First-principles data

Task: estimate the r2SCAN result for La on Sr's site next to a vacancy of O in tetragonal SrTiO3 (I4/mcm) (charge +3, on the O site with 2 Ti at 1.96 Å and 4 Sr at 2.67 to 2.85 Å, atom: Sr with 12 O at 2.62 to 3.07 Å, 4.8 Å from the defect).
Answer: Bader charge of Sr (ground state) 1.64 e and change in the Bader charge of Sr (from the perfect crystal) 0.01 e